Within DFT-HSE06, a (011)-oriented surface of zinkosite (ZnSO₄) (top layer half a plane of ZnO₂, then O, from the bulk band edges) is found to have an IP of 9.54 eV.
Within DFT-r2SCAN, a (110)-oriented surface of orthorhombic Ca₂Sb₂O₇ (Imma) (top layer half a plane of O, then O and 2 O, from the bulk band edges) is found to have an electron affinity χ of 4.46 eV.
Zn vacancy in Zn3BeTe4 (P-43m) was studied in r2SCAN+rVV10 with HSE06 band edges (remark: further charges may be stable), where its (−2/−1) level relative to the valence band maximum equals 0.67 eV and its (−2/−1) level's depth below the conduction band minimum equals 2.11 eV.
A dilute Ba solute in MoTe2 (P21/m) was studied in r2SCAN+rVV10 (remark: it replaces Te), where its solution energy at the solubility limit equals 2.42 eV and its solute relaxation volume equals 7.9 Å³ per solute atom.
Within DFT-r2SCAN, D011 NiAl₃ is found to have an E_form of -0.41 eV/atom. Experiment gives it a formation enthalpy of -36 kcal/mol (orthorhombic, 298 K).
Within r2SCAN with HSE06 band edges, a Sr-on-Ag substitution in tetragonal AgCu₂PS₄ (I-42m) (in the growth that favours it most) is found to have a formation energy at the VBM for charge state +1 of 0.73 eV, a formation energy at the VBM for charge state 0 of 2.90 eV and a formation energy at the VBM for charge state -1 of 4.56 eV.
Within DFT-r2SCAN, a (0001)-oriented surface of hexagonal CaRh₃B₂ (P6/mmm) (top layer half a plane of CaB₂, then 3 Rh) is found to have an average surface stress (fxx + fyy)/2 (positive in tension) of 0.4 N/m.
A random alloy of V0.5Sc0.5B2 (P6/mmm) was studied in DFT-r2SCAN, where its mean V–B NN distance equals 2.38 angstrom and its mean Sc–B NN distance equals 2.43 angstrom.